Simulation summary

Q: What does r2SCAN give for Ga₄Ni₄Y₃ in Immm?
A: The volume is 17.5 Å³/atom.

Task: estimate the HSE06 result for InSiS3 in P-31m.
Answer: computed band gap 2.56 eV

Q: What does r2SCAN give for TiRhZn in P-3m1?
A: The formation energy is -0.64 eV/atom.

Q: What does r2SCAN give for Dy3Cu3Sb4 in I-43d (remark: 4f moments left out)?
A: The net magnetic moment is 0.00 μB/atom.

Q: What does optB86b-vdW give for IrTa₈ in R-3?
A: The net magnetic moment is 0.00 μB/atom.

Task: estimate the r2SCAN result for BRbS₂ in R-3c.
Answer: density 2.41 g/cm³, energy above competing phases -43 meV/atom and cohesive energy 4.24 eV/atom

When CaFe2O4 (Pnma) is measured, the density is 4.68 g/cm³.
Task: estimate the r2SCAN+U result for CaFe2O4 in Fd-3m.
Answer: density 4.20 g/cm³ and energy above competing phases 84 meV/atom

Q: What does phonons alone in r2SCAN, at 300 K give for BCuNi₃Tb in P6/mmm?
A: The mean free path of electrons at 300 K in r2SCAN is 8.4 nm.

Task: estimate the r2SCAN result for AlN₂Sc₃ in P6₃/mmc.
Answer: free path beyond which half of the heat is carried at 300 K by the Boltzmann equation in r2SCAN 23.1 nm and share of the heat-carrying phonons' scattering that is by four-phonon collisions at 300 K by the Boltzmann equation in r2SCAN 7.4 %

Q: What does r2SCAN+rVV10 give for tetragonal zirconium oxysulfide in P4/nmm?
A: The lattice thermal conductivity along a at 300 K by the Boltzmann equation in r2SCAN is 20.90 W/(m K), the lattice thermal conductivity along b at 300 K by the Boltzmann equation in r2SCAN is 20.90 W/(m K), the lattice thermal conductivity along c at 300 K by the Boltzmann equation in r2SCAN is 11.82 W/(m K), the free path beyond which half of the heat is carried at 300 K by the Boltzmann equation in r2SCAN is 20.4 nm, the mean lattice thermal conductivity with one isotope of each element at 300 K by the Boltzmann equation in r2SCAN is 18.38 W/(m K) and the share of the heat-carrying phonons' scattering that is by four-phonon collisions at 300 K by the Boltzmann equation in r2SCAN is 3.4 %.

Q: What does Boltzmann equation in r2SCAN give for F₆GePd in R-3?
A: The share of the lattice thermal conductivity that is tunnelling between modes at 300 K by the Boltzmann equation in r2SCAN is 3.37 % and the mean width of the phonons, as a share of their frequency, at 300 K by the Boltzmann equation in r2SCAN is 2.35 %.

Task: estimate the r2SCAN result for Al₉BO₁₉Si₂ in Cm.
Answer: bulk modulus 173 GPa

Task: estimate the Boltzmann equation in r2SCAN result for NaCa3RuO6 in R-3c.
Answer: share of the lattice thermal conductivity that is tunnelling between modes at 300 K by the Boltzmann equation in r2SCAN 11.00 % and mean width of the phonons, as a share of their frequency, at 300 K by the Boltzmann equation in r2SCAN 2.00 %

Task: estimate the DD-r2SCANH with spin-orbit coupling result for BiCd2O2(AsO4) in Cmc21.
Answer: excess of the least direct gap over the band gap by DD-r2SCANH 0.00 eV

Task: estimate the Boltzmann equation in r2SCAN+U result for CrLaO₆P in Cc (remark: without scattering by spins).
Answer: ratio of the lattice thermal conductivity in r2SCAN+U at 300 K in the best direction to that in the worst 1.62, lattice thermal conductivity in r2SCAN+U at 300 K in the worst direction 2.91 W/(m K) and mean lattice thermal conductivity at 300 K by the Boltzmann equation in r2SCAN+U 3.94 W/(m K)

Q: What does the Boltzmann equation for a metal (on r2SCAN's electron-phonon coupling, with PBEsol's spin-orbit correction) give for CoTa₂ in I4/mcm?
A: The mean free path of electrons at 300 K in r2SCAN, with any correction for spin-orbit coupling is 2.4 nm, the phonon-limited resistivity at 300 K in r2SCAN, with any correction for spin-orbit coupling is 63.47 μΩ cm, the resistivity at 300 K of a square wire 8 nm wide in r2SCAN, with any correction for spin-orbit coupling is 72.7 μΩ cm, the Drude lifetime of the electrons at 300 K in r2SCAN, with any correction for spin-orbit coupling is 7.0 fs, the ratio of the highest to the lowest resistivity by direction is 1.09 and the phonon-limited resistivity at 300 K along the best direction is 61.71 μΩ cm.